rMS-RPBEl run on Co2NiRh(110) surface (P4mm), 7.2 Å slab finished: net spin moment = 1.42 μB per atom
LDA run on BaIrO6Pt (P312) finished: net spin moment = 0.26 μB per atom